Calculated properties

Crystal; Space group; Method; Result
Cu2NF; I41/amd; SevenNet-l3i5 (machine-learned potential); V/N 10.6 Å³ per atom
ordered Cd0.8Hg0.2S0.2Te0.8; Cm; r2SCAN; Hg-site bond distance averaged over the first neighbor shell 2.617 angstrom